Relaxed structures from a DFT study of Cl at the (20-21)[1-210] symmetric tilt grain boundary in hcp Ru

They can include metastable forms and reference structures, such as a clean host or a free molecule. Learned potentials proposed many of the starting structures, and made any amorphous part.

A periodic cell (ClRu131), relaxed in r2SCAN with the first 18 atoms held:
132
Lattice="8.1123 0 0 -4.0562 8.8405 0 0 0 25.0707" pbc="T T T"
Ru 1.352 1.648 0
Ru 4.056 1.648 0
Ru 6.76 1.648 0
Ru -1.352 8.221 0
Ru 1.352 8.221 0
Ru 4.056 8.221 0
Ru -1.352 4.112 1.175
Ru 1.352 4.112 1.175
Ru 4.056 4.112 1.175
Ru -2.704 6.351 1.331
Ru 0 6.351 1.331
Ru 2.704 6.351 1.331
Ru -2.704 6.351 23.74
Ru 0 6.351 23.74
Ru 2.704 6.351 23.74
Ru -1.352 4.112 23.895
Ru 1.352 4.112 23.895
Ru 4.056 4.112 23.895
Ru 1.349 0.001 2.203
Ru 4.054 0.001 2.204
Ru 6.759 0.001 2.203
Ru 0 2.245 2.365
Ru 2.704 2.245 2.367
Ru 5.409 2.245 2.368
Ru -0.001 4.709 3.387
Ru 2.703 4.71 3.388
Ru 5.407 4.711 3.389
Ru -1.353 6.991 3.517
Ru 1.352 6.991 3.517
Ru 4.056 6.993 3.517
Ru -0.002 0.61 4.481
Ru 2.703 0.608 4.48
Ru 5.404 0.608 4.48
Ru 1.357 2.858 4.659
Ru 4.056 2.858 4.657
Ru 6.756 2.858 4.658
Ru -1.352 5.349 5.612
Ru 1.345 5.349 5.612
Ru 4.053 5.343 5.614
Ru -2.702 7.607 5.799
Ru 0.001 7.603 5.807
Ru 2.703 7.607 5.8
Ru 1.349 1.224 6.726
Ru 4.053 1.217 6.73
Ru 6.757 1.224 6.728
Ru 0.001 3.485 6.909
Ru 2.692 3.491 6.929
Ru 5.421 3.491 6.93
Ru -2.707 5.978 7.863
Ru -0.003 5.961 7.897
Ru 2.702 5.979 7.862
Ru 4.057 8.219 8.046
Ru -1.351 8.21 8.057
Ru 1.351 8.21 8.056
Ru -0.003 1.848 9.008
Ru 2.713 1.823 9.003
Ru 5.394 1.822 9.004
Ru -1.385 4.108 9.113
Ru 1.384 4.108 9.113
Ru 4.055 4.11 9.123
Ru 4.054 6.61 10.139
Ru -1.358 6.61 10.178
Ru 1.355 6.612 10.176
Ru -2.696 8.823 10.324
Ru 0 8.804 10.346
Ru 2.697 8.823 10.325
Ru 1.401 2.43 11.205
Ru 6.704 2.431 11.205
Ru 4.052 2.469 11.202
Ru 2.788 4.748 11.346
Ru 5.32 4.747 11.346
Cl 0 4.237 11.53
Ru -0.001 0.604 12.542
Ru 2.706 0.606 12.546
Ru 5.404 0.607 12.546
Ru -2.706 7.178 12.531
Ru 2.696 7.179 12.532
Ru -0.003 7.201 12.555
Ru 2.697 4.728 13.7
Ru 5.415 4.729 13.7
Ru 0 4.758 13.749
Ru 1.354 2.477 13.878
Ru 4.053 2.486 13.87
Ru 6.753 2.478 13.878
Ru 4.055 0.001 14.746
Ru -2.707 8.829 14.745
Ru 2.707 8.829 14.745
Ru -1.359 6.607 14.913
Ru 1.356 6.608 14.912
Ru 4.054 6.586 14.906
Ru -1.35 4.135 15.919
Ru 1.348 4.134 15.918
Ru 4.056 4.132 15.926
Ru -0.002 1.844 16.058
Ru 2.701 1.859 16.057
Ru 5.409 1.858 16.056
Ru -1.353 8.234 17.023
Ru 1.351 8.234 17.023
Ru 4.056 8.23 17.023
Ru -2.706 5.979 17.2
Ru -0.002 5.984 17.2
Ru 2.703 5.979 17.2
Ru 0 3.492 18.152
Ru 2.708 3.491 18.158
Ru 5.407 3.49 18.158
Ru 1.348 1.233 18.344
Ru 4.054 1.232 18.345
Ru 6.76 1.233 18.343
Ru -2.704 7.613 19.269
Ru 0.001 7.614 19.269
Ru 2.705 7.614 19.269
Ru -1.354 5.353 19.455
Ru 1.349 5.353 19.456
Ru 4.053 5.354 19.457
Ru 1.352 2.866 20.412
Ru 4.056 2.865 20.413
Ru 6.761 2.866 20.411
Ru -0.001 0.615 20.591
Ru 2.703 0.614 20.589
Ru 5.407 0.616 20.59
Ru -1.353 6.995 21.554
Ru 1.351 6.996 21.553
Ru 4.056 6.995 21.553
Ru -0.001 4.715 21.683
Ru 2.703 4.716 21.683
Ru 5.407 4.715 21.683
Ru -0.001 2.248 22.704
Ru 2.704 2.248 22.704
Ru 5.407 2.247 22.705
Ru 1.349 0.005 22.867
Ru 4.054 0.003 22.868
Ru 6.758 0.004 22.866

A periodic cell (ClRu131), relaxed in r2SCAN with the first 18 atoms held:
132
Lattice="8.1123 0 0 -4.0562 8.8405 0 0 0 25.0707" pbc="T T T"
Ru 1.352 1.648 0
Ru 4.056 1.648 0
Ru 6.76 1.648 0
Ru -1.352 8.221 0
Ru 1.352 8.221 0
Ru 4.056 8.221 0
Ru -1.352 4.112 1.175
Ru 1.352 4.112 1.175
Ru 4.056 4.112 1.175
Ru -2.704 6.351 1.331
Ru 0 6.351 1.331
Ru 2.704 6.351 1.331
Ru -2.704 6.351 23.74
Ru 0 6.351 23.74
Ru 2.704 6.351 23.74
Ru -1.352 4.112 23.895
Ru 1.352 4.112 23.895
Ru 4.056 4.112 23.895
Ru 1.349 0.005 2.201
Ru 4.051 0.006 2.203
Ru 6.76 0.006 2.203
Ru 0.001 2.249 2.363
Ru 2.703 2.249 2.363
Ru 5.408 2.248 2.367
Ru -0.002 4.717 3.384
Ru 2.703 4.717 3.384
Ru 5.407 4.714 3.383
Ru -1.353 6.997 3.513
Ru 1.351 6.998 3.516
Ru 4.056 6.998 3.513
Ru -0.005 0.615 4.473
Ru 2.703 0.616 4.474
Ru 5.405 0.619 4.477
Ru 1.352 2.868 4.651
Ru 4.057 2.865 4.656
Ru 6.758 2.865 4.657
Ru -1.357 5.357 5.607
Ru 1.348 5.358 5.608
Ru 4.053 5.357 5.606
Ru -2.704 7.614 5.795
Ru -0.001 7.619 5.796
Ru 2.705 7.619 5.797
Ru 1.349 1.238 6.73
Ru 4.037 1.24 6.736
Ru 6.772 1.24 6.736
Ru 0 3.5 6.904
Ru 2.703 3.5 6.905
Ru 5.408 3.503 6.903
Ru -2.707 5.977 7.867
Ru -0.004 5.988 7.862
Ru 2.703 5.99 7.864
Ru -1.355 8.222 8.045
Ru 1.351 8.226 8.031
Ru 4.057 8.223 8.045
Ru -0.019 1.841 8.963
Ru 2.715 1.842 8.963
Ru 5.404 1.838 8.989
Ru -1.34 4.116 9.142
Ru 4.04 4.115 9.141
Ru 1.35 4.168 9.123
Ru 1.349 6.616 10.134
Ru -1.375 6.614 10.155
Ru 4.075 6.615 10.154
Ru 4.038 0.013 10.316
Ru 6.776 0.012 10.316
Ru -2.704 8.834 10.342
Ru 4.112 2.481 11.201
Ru 6.693 2.48 11.201
Ru 5.406 4.749 11.341
Ru -0.029 4.794 11.324
Ru 2.73 4.799 11.324
Cl 1.354 2.864 11.645
Ru -0.056 0.573 12.537
Ru 2.76 0.571 12.539
Ru 5.407 0.587 12.538
Ru -2.708 7.185 12.525
Ru -0.001 7.171 12.549
Ru 2.699 7.174 12.553
Ru -0.011 4.723 13.736
Ru 2.714 4.723 13.737
Ru 5.408 4.711 13.709
Ru 1.349 2.46 13.92
Ru 4.056 2.461 13.872
Ru 6.755 2.462 13.871
Ru -2.705 8.802 14.748
Ru -0.002 8.813 14.756
Ru 2.707 8.813 14.756
Ru -1.356 6.572 14.915
Ru 1.352 6.58 14.925
Ru 4.058 6.572 14.915
Ru -1.354 4.112 15.931
Ru 1.352 4.112 15.942
Ru 4.058 4.11 15.932
Ru -0.001 1.833 16.073
Ru 2.704 1.832 16.073
Ru 5.408 1.828 16.064
Ru -1.352 8.215 17.026
Ru 1.352 8.213 17.03
Ru 4.056 8.216 17.027
Ru -2.706 5.964 17.203
Ru -0.003 5.961 17.207
Ru 2.704 5.961 17.206
Ru 0 3.475 18.164
Ru 2.707 3.475 18.164
Ru 5.41 3.474 18.164
Ru 1.35 1.218 18.345
Ru 4.056 1.216 18.352
Ru 6.756 1.216 18.353
Ru -2.703 7.601 19.274
Ru 0.001 7.6 19.276
Ru 2.705 7.6 19.275
Ru -1.354 5.341 19.461
Ru 1.35 5.342 19.459
Ru 4.054 5.341 19.462
Ru 1.353 2.854 20.415
Ru 4.057 2.855 20.418
Ru 6.76 2.855 20.418
Ru -0.002 0.605 20.595
Ru 2.703 0.605 20.595
Ru 5.407 0.605 20.594
Ru -1.353 6.987 21.556
Ru 1.351 6.987 21.555
Ru 4.056 6.987 21.556
Ru -0.001 4.708 21.686
Ru 2.704 4.708 21.686
Ru 5.408 4.709 21.686
Ru 0 2.243 22.708
Ru 2.704 2.244 22.708
Ru 5.408 2.243 22.708
Ru 1.351 0 22.867
Ru 4.054 0 22.868
Ru 2.703 8.84 22.868

A periodic cell (ClRu131), relaxed in r2SCAN with the first 18 atoms held:
132
Lattice="8.1123 0 0 -4.0562 8.8405 0 0 0 25.0707" pbc="T T T"
Ru 1.352 1.648 0
Ru 4.056 1.648 0
Ru 6.76 1.648 0
Ru -1.352 8.221 0
Ru 1.352 8.221 0
Ru 4.056 8.221 0
Ru -1.352 4.112 1.175
Ru 1.352 4.112 1.175
Ru 4.056 4.112 1.175
Ru -2.704 6.351 1.331
Ru 0 6.351 1.331
Ru 2.704 6.351 1.331
Ru -2.704 6.351 23.74
Ru 0 6.351 23.74
Ru 2.704 6.351 23.74
Ru -1.352 4.112 23.895
Ru 1.352 4.112 23.895
Ru 4.056 4.112 23.895
Ru 1.349 0.001 2.201
Ru 4.053 0.001 2.201
Ru 6.757 0.002 2.201
Ru 0 2.245 2.363
Ru 2.703 2.244 2.361
Ru 5.407 2.244 2.362
Ru -0.002 4.711 3.384
Ru 2.7 4.71 3.381
Ru 5.406 4.71 3.382
Ru -1.354 6.989 3.513
Ru 1.351 6.99 3.514
Ru 4.055 6.99 3.511
Ru -0.005 0.608 4.475
Ru 2.699 0.605 4.474
Ru 5.404 0.607 4.475
Ru 4.055 2.856 4.649
Ru 1.351 2.856 4.65
Ru 6.759 2.857 4.65
Ru -1.361 5.342 5.602
Ru 1.349 5.342 5.603
Ru 4.052 5.341 5.598
Ru -2.707 7.601 5.792
Ru -0.002 7.601 5.795
Ru 2.703 7.602 5.794
Ru 1.345 1.221 6.718
Ru 4.051 1.222 6.717
Ru 6.756 1.22 6.716
Ru -0.001 3.476 6.908
Ru 2.701 3.479 6.907
Ru 5.405 3.48 6.906
Ru -2.704 5.969 7.868
Ru -0.004 5.962 7.871
Ru 2.696 5.966 7.863
Ru -1.358 8.23 8.031
Ru 1.353 8.228 8.032
Ru 4.053 8.225 8.038
Ru -0.008 1.824 9.014
Ru 2.701 1.832 9.004
Ru 5.398 1.842 8.999
Ru -1.362 4.088 9.122
Ru 1.349 4.092 9.129
Ru 4.049 4.104 9.14
Ru -1.415 6.545 10.062
Ru 1.355 6.543 10.068
Ru 4.052 6.564 10.144
Ru 4.041 -0.001 10.291
Ru -2.701 8.814 10.339
Ru 2.7 8.825 10.322
Ru 1.349 2.478 11.193
Ru 4.047 2.478 11.204
Ru 6.746 2.48 11.199
Ru -0.029 4.665 11.396
Ru 2.701 4.706 11.367
Ru 5.404 4.722 11.357
Cl 0.428 7.261 12.163
Ru 0.012 0.638 12.54
Ru -2.747 7.165 12.544
Ru 2.636 0.664 12.556
Ru 5.442 0.652 12.555
Ru 2.815 7.183 12.585
Ru -0.005 4.733 13.7
Ru 2.695 4.737 13.732
Ru 5.423 4.746 13.731
Ru 1.353 2.492 13.865
Ru 4.056 2.493 13.87
Ru 6.762 2.495 13.866
Ru -2.69 8.837 14.749
Ru 4.046 0.033 14.789
Ru 6.749 0.006 14.764
Ru 4.06 6.6 14.932
Ru -1.362 6.593 14.979
Ru 1.371 6.586 14.989
Ru -1.346 4.117 15.94
Ru 1.353 4.109 15.942
Ru 4.059 4.131 15.93
Ru 0.001 1.844 16.066
Ru 2.71 1.863 16.071
Ru 5.41 1.866 16.069
Ru -1.351 8.242 17.042
Ru 1.353 8.245 17.042
Ru 4.059 8.239 17.039
Ru -2.692 5.987 17.205
Ru 0.002 5.983 17.204
Ru 2.697 5.989 17.201
Ru 0.002 3.494 18.167
Ru 2.708 3.498 18.166
Ru 5.411 3.496 18.165
Ru 1.351 1.238 18.353
Ru 4.055 1.239 18.354
Ru 6.761 1.236 18.354
Ru -2.704 7.616 19.278
Ru 0.001 7.617 19.281
Ru 2.708 7.616 19.277
Ru -1.356 5.356 19.469
Ru 1.353 5.357 19.467
Ru 4.055 5.356 19.467
Ru 1.354 2.868 20.42
Ru 4.058 2.869 20.421
Ru 6.762 2.867 20.421
Ru 0 0.617 20.597
Ru 2.704 0.617 20.597
Ru 5.409 0.617 20.597
Ru -1.353 6.998 21.56
Ru 1.352 6.998 21.559
Ru 4.056 6.997 21.558
Ru 0 4.718 21.688
Ru 2.703 4.717 21.687
Ru 5.41 4.717 21.688
Ru -0.001 2.249 22.706
Ru 2.703 2.249 22.708
Ru 5.408 2.249 22.709
Ru 1.35 0.006 22.871
Ru 4.054 0.005 22.871
Ru 6.759 0.006 22.871

A periodic cell (ClRu131), relaxed in r2SCAN with the first 18 atoms held:
132
Lattice="8.1123 0 0 -4.0562 8.8405 0 0 0 25.0707" pbc="T T T"
Ru 1.352 1.648 0
Ru 4.056 1.648 0
Ru 6.76 1.648 0
Ru -1.352 8.221 0
Ru 1.352 8.221 0
Ru 4.056 8.221 0
Ru -1.352 4.112 1.175
Ru 1.352 4.112 1.175
Ru 4.056 4.112 1.175
Ru -2.704 6.351 1.331
Ru 0 6.351 1.331
Ru 2.704 6.351 1.331
Ru -2.704 6.351 23.74
Ru 0 6.351 23.74
Ru 2.704 6.351 23.74
Ru -1.352 4.112 23.895
Ru 1.352 4.112 23.895
Ru 4.056 4.112 23.895
Ru 1.35 0 2.201
Ru 4.053 0.002 2.202
Ru 6.758 0.002 2.202
Ru 0 2.244 2.361
Ru 2.704 2.244 2.361
Ru 5.408 2.246 2.364
Ru -0.002 4.707 3.384
Ru 2.704 4.707 3.383
Ru 5.407 4.71 3.387
Ru -1.352 6.987 3.517
Ru 1.351 6.988 3.509
Ru 4.056 6.987 3.517
Ru -0.003 0.607 4.474
Ru 2.702 0.607 4.474
Ru 5.405 0.604 4.474
Ru 1.352 2.853 4.65
Ru 4.058 2.857 4.652
Ru 6.759 2.856 4.652
Ru -1.344 5.35 5.617
Ru 1.348 5.34 5.61
Ru 4.041 5.35 5.617
Ru -2.704 7.605 5.792
Ru 0.001 7.602 5.79
Ru 2.702 7.602 5.79
Ru 1.349 1.209 6.726
Ru 4.055 1.22 6.719
Ru 6.755 1.221 6.719
Ru 0 3.464 6.907
Ru 2.704 3.464 6.907
Ru 5.408 3.479 6.906
Ru 2.7 5.962 7.85
Ru -2.708 5.958 7.861
Ru -0.002 5.961 7.851
Ru -1.34 8.213 8.041
Ru 1.352 8.232 8.036
Ru 4.043 8.213 8.042
Ru -0.006 1.823 9.008
Ru 2.702 1.823 9.007
Ru 5.404 1.822 9
Ru -1.35 4.112 9.122
Ru 1.351 4.072 9.122
Ru 4.049 4.113 9.124
Ru -1.439 6.571 10.129
Ru 4.133 6.572 10.129
Ru 4.043 0.022 10.294
Ru 6.767 0.022 10.294
Ru -2.707 8.839 10.322
Cl 1.347 6.603 10.938
Ru 1.346 2.487 11.19
Ru 4.052 2.48 11.203
Ru 6.753 2.48 11.203
Ru -0.035 4.696 11.339
Ru 2.732 4.694 11.34
Ru 5.404 4.689 11.376
Ru 0.013 0.64 12.542
Ru 2.687 0.64 12.542
Ru 5.404 0.626 12.537
Ru -2.709 7.203 12.512
Ru -0.087 7.219 12.648
Ru 2.781 7.22 12.649
Ru -0.003 4.726 13.73
Ru 2.703 4.727 13.73
Ru 5.407 4.745 13.723
Ru 1.348 2.497 13.873
Ru 4.053 2.495 13.869
Ru 6.756 2.495 13.869
Ru 1.35 0.014 14.754
Ru 4.052 0.005 14.764
Ru 6.76 0.005 14.764
Ru -1.354 6.599 14.94
Ru 1.349 6.593 14.925
Ru 4.052 6.599 14.938
Ru -1.354 4.132 15.931
Ru 1.35 4.137 15.933
Ru 4.055 4.132 15.931
Ru -0.001 1.853 16.064
Ru 2.701 1.854 16.064
Ru 5.406 1.865 16.066
Ru -1.355 8.236 17.034
Ru 1.35 8.239 17.025
Ru 4.057 8.236 17.033
Ru -2.707 5.979 17.217
Ru -0.006 5.983 17.207
Ru 2.704 5.984 17.208
Ru 0 3.494 18.162
Ru 2.704 3.494 18.162
Ru 5.409 3.495 18.165
Ru 1.349 1.237 18.348
Ru 4.054 1.238 18.349
Ru 6.756 1.237 18.348
Ru -2.704 7.618 19.277
Ru 0 7.617 19.276
Ru 2.704 7.617 19.276
Ru -1.355 5.357 19.464
Ru 1.349 5.358 19.463
Ru 4.053 5.357 19.464
Ru 1.352 2.868 20.416
Ru 4.056 2.866 20.417
Ru 6.761 2.866 20.417
Ru -0.001 0.617 20.595
Ru 2.703 0.617 20.595
Ru 5.407 0.617 20.595
Ru -1.353 6.997 21.558
Ru 1.351 6.998 21.557
Ru 4.055 6.997 21.558
Ru -0.001 4.715 21.686
Ru 2.703 4.716 21.686
Ru 5.407 4.716 21.687
Ru -0.001 2.249 22.707
Ru 2.703 2.249 22.707
Ru 5.408 2.248 22.707
Ru 1.35 0.005 22.869
Ru 4.054 0.005 22.87
Ru 6.758 0.005 22.87

A periodic cell (ClRu131), relaxed in r2SCAN with the first 18 atoms held:
132
Lattice="8.1123 0 0 -4.0562 8.8405 0 0 0 25.0707" pbc="T T T"
Ru 1.352 1.648 0
Ru 4.056 1.648 0
Ru 6.76 1.648 0
Ru -1.352 8.221 0
Ru 1.352 8.221 0
Ru 4.056 8.221 0
Ru -1.352 4.112 1.175
Ru 1.352 4.112 1.175
Ru 4.056 4.112 1.175
Ru -2.704 6.351 1.331
Ru 0 6.351 1.331
Ru 2.704 6.351 1.331
Ru -2.704 6.351 23.74
Ru 0 6.351 23.74
Ru 2.704 6.351 23.74
Ru -1.352 4.112 23.895
Ru 1.352 4.112 23.895
Ru 4.056 4.112 23.895
Ru 1.349 0.003 2.204
Ru 4.054 0.003 2.202
Ru 6.758 0.002 2.203
Ru 0 2.249 2.364
Ru 2.704 2.247 2.362
Ru 5.408 2.247 2.361
Ru -0.001 4.716 3.385
Ru 2.702 4.715 3.385
Ru 5.407 4.716 3.385
Ru -1.356 6.995 3.515
Ru 1.355 6.995 3.515
Ru 4.055 6.994 3.517
Ru -0.003 0.611 4.477
Ru 2.702 0.618 4.473
Ru 5.404 0.618 4.473
Ru 1.352 2.867 4.65
Ru 4.056 2.863 4.656
Ru 6.759 2.868 4.65
Ru 4.053 5.349 5.607
Ru -1.356 5.354 5.61
Ru 1.349 5.354 5.609
Ru -2.698 7.62 5.811
Ru 0 7.615 5.794
Ru 2.697 7.619 5.811
Ru 1.343 1.243 6.714
Ru 4.053 1.23 6.734
Ru 6.761 1.243 6.714
Ru 0 3.486 6.913
Ru 2.703 3.491 6.907
Ru 5.408 3.49 6.907
Ru -2.708 5.969 7.867
Ru -0.004 5.989 7.869
Ru 2.701 5.969 7.867
Ru -1.372 8.24 8.005
Ru 1.373 8.24 8.005
Ru 4.056 8.219 8.05
Ru -0.003 1.86 8.996
Ru 2.701 1.878 9.004
Ru 5.404 1.877 9.004
Ru -1.362 4.118 9.139
Ru 1.359 4.119 9.138
Ru 4.054 4.097 9.146
Ru -1.42 6.53 10.137
Ru 1.414 6.532 10.138
Ru 4.053 6.563 10.174
Ru 1.269 0.004 10.317
Ru 6.84 0.004 10.315
Cl -0.006 8.29 10.652
Ru 1.355 2.478 11.196
Ru 4.051 2.481 11.201
Ru 6.747 2.478 11.195
Ru -0.002 4.701 11.371
Ru 2.712 4.704 11.373
Ru 5.394 4.704 11.372
Ru 0 0.615 12.545
Ru 5.447 0.633 12.55
Ru -2.722 7.186 12.54
Ru 2.714 7.187 12.538
Ru 2.662 0.632 12.551
Ru -0.003 7.142 12.693
Ru -0.002 4.712 13.736
Ru 2.705 4.728 13.724
Ru 5.404 4.729 13.724
Ru 1.356 2.479 13.865
Ru 4.054 2.481 13.874
Ru 6.75 2.478 13.865
Ru 4.056 0.002 14.768
Ru -2.705 8.838 14.753
Ru 2.703 8.836 14.753
Ru -1.352 6.588 14.92
Ru 1.348 6.589 14.919
Ru 4.055 6.593 14.925
Ru -1.356 4.123 15.933
Ru 1.352 4.123 15.933
Ru 4.055 4.12 15.931
Ru -0.002 1.847 16.061
Ru 2.701 1.843 16.067
Ru 5.407 1.843 16.067
Ru -1.355 8.223 17.028
Ru 1.353 8.222 17.028
Ru 4.056 8.226 17.028
Ru -2.71 5.973 17.212
Ru -0.002 5.972 17.208
Ru 2.706 5.972 17.212
Ru 0 3.486 18.159
Ru 2.706 3.485 18.163
Ru 5.408 3.484 18.163
Ru 1.349 1.227 18.347
Ru 4.053 1.226 18.347
Ru 6.757 1.227 18.347
Ru -2.703 7.61 19.277
Ru 0 7.609 19.274
Ru 2.704 7.61 19.277
Ru -1.355 5.349 19.46
Ru 1.348 5.349 19.461
Ru 4.053 5.351 19.461
Ru 1.352 2.862 20.416
Ru 4.056 2.862 20.416
Ru 6.76 2.862 20.416
Ru -0.002 0.613 20.594
Ru 2.703 0.612 20.594
Ru 5.407 0.613 20.594
Ru -1.353 6.993 21.556
Ru 1.352 6.994 21.555
Ru 4.055 6.993 21.557
Ru -0.001 4.713 21.686
Ru 2.703 4.713 21.687
Ru 5.407 4.712 21.687
Ru -0.001 2.247 22.706
Ru 2.703 2.246 22.706
Ru 5.408 2.246 22.707
Ru 1.35 0.003 22.869
Ru 4.054 0.003 22.869
Ru 6.758 0.003 22.869

A periodic cell (ClRu131), relaxed in r2SCAN with the first 18 atoms held:
132
Lattice="8.1123 0 0 -4.0562 8.8405 0 0 0 25.0707" pbc="T T T"
Ru 1.352 1.648 0
Ru 4.056 1.648 0
Ru 6.76 1.648 0
Ru -1.352 8.221 0
Ru 1.352 8.221 0
Ru 4.056 8.221 0
Ru -1.352 4.112 1.175
Ru 1.352 4.112 1.175
Ru 4.056 4.112 1.175
Ru -2.704 6.351 1.331
Ru 0 6.351 1.331
Ru 2.704 6.351 1.331
Ru -2.704 6.351 23.74
Ru 0 6.351 23.74
Ru 2.704 6.351 23.74
Ru -1.352 4.112 23.895
Ru 1.352 4.112 23.895
Ru 4.056 4.112 23.895
Ru 1.35 0.003 2.203
Ru 4.055 -0.001 2.205
Ru 6.757 0 2.204
Ru -0.003 2.245 2.367
Ru 2.705 2.245 2.366
Ru 5.407 2.243 2.36
Ru -0.001 4.712 3.386
Ru 2.703 4.711 3.385
Ru 5.407 4.71 3.385
Ru -1.356 6.993 3.515
Ru 1.351 6.991 3.522
Ru 4.057 6.993 3.515
Ru -0.001 0.604 4.481
Ru 2.7 0.605 4.481
Ru 5.406 0.605 4.479
Ru 1.352 2.853 4.654
Ru 4.054 2.859 4.664
Ru 6.762 2.858 4.664
Ru -1.364 5.354 5.607
Ru 1.348 5.354 5.609
Ru 4.06 5.354 5.607
Ru -2.704 7.604 5.807
Ru 0 7.607 5.8
Ru 2.704 7.608 5.799
Ru 1.348 1.216 6.744
Ru 4.052 1.206 6.733
Ru 6.756 1.205 6.734
Ru -0.044 3.459 6.872
Ru 2.747 3.459 6.872
Ru 5.408 3.465 6.927
Ru -2.708 5.988 7.87
Ru -0.033 5.986 7.876
Ru 2.733 5.99 7.875
Ru -1.356 8.211 8.064
Ru 1.35 8.207 8.079
Ru 4.06 8.212 8.065
Cl 1.357 4.226 8.644
Ru -0.027 1.778 9.043
Ru 2.725 1.778 9.043
Ru 5.405 1.825 9.023
Ru -1.445 4.111 9.174
Ru 4.143 4.112 9.175
Ru -1.341 6.57 10.196
Ru 1.348 6.649 10.228
Ru 4.04 6.571 10.196
Ru -0.012 8.835 10.348
Ru 2.714 8.835 10.347
Ru 1.35 -0.001 10.35
Ru 1.347 2.5 11.202
Ru 4.044 2.475 11.211
Ru 6.761 2.475 11.211
Ru 0.041 4.681 11.377
Ru 2.657 4.682 11.376
Ru 5.405 4.729 11.394
Ru -0.011 7.21 12.539
Ru 2.707 7.21 12.539
Ru 0.006 0.622 12.55
Ru 2.694 0.622 12.55
Ru 5.406 0.621 12.55
Ru -2.708 7.19 12.551
Ru -0.011 4.744 13.708
Ru 2.714 4.745 13.707
Ru 5.407 4.738 13.734
Ru 1.349 2.501 13.866
Ru 4.051 2.494 13.871
Ru 6.758 2.494 13.871
Ru 1.351 0.002 14.751
Ru 4.056 0.004 14.752
Ru 6.759 0.004 14.752
Ru -1.356 6.604 14.92
Ru 1.35 6.602 14.906
Ru 4.057 6.605 14.92
Ru -1.35 4.128 15.934
Ru 1.351 4.132 15.911
Ru 4.051 4.129 15.935
Ru -0.001 1.853 16.063
Ru 2.701 1.853 16.063
Ru 5.406 1.855 16.06
Ru -1.353 8.234 17.028
Ru 1.351 8.234 17.023
Ru 4.055 8.234 17.028
Ru -2.706 5.982 17.202
Ru 0 5.981 17.199
Ru 2.699 5.981 17.199
Ru 0 3.494 18.158
Ru 2.705 3.493 18.158
Ru 5.409 3.494 18.159
Ru 1.349 1.236 18.346
Ru 4.053 1.234 18.344
Ru 6.757 1.234 18.344
Ru -2.704 7.615 19.271
Ru 0 7.615 19.271
Ru 2.704 7.615 19.271
Ru -1.355 5.356 19.457
Ru 1.349 5.355 19.457
Ru 4.052 5.356 19.457
Ru 1.352 2.866 20.414
Ru 4.056 2.866 20.413
Ru 6.761 2.867 20.413
Ru -0.002 0.615 20.592
Ru 2.703 0.615 20.591
Ru 5.407 0.615 20.592
Ru -1.353 6.996 21.554
Ru 1.351 6.996 21.556
Ru 4.054 6.996 21.554
Ru -0.001 4.716 21.684
Ru 2.703 4.715 21.684
Ru 5.407 4.715 21.684
Ru -0.002 2.248 22.705
Ru 2.704 2.248 22.705
Ru 5.407 2.248 22.705
Ru 1.349 0.004 22.867
Ru 4.053 0.004 22.868
Ru 6.758 0.004 22.868
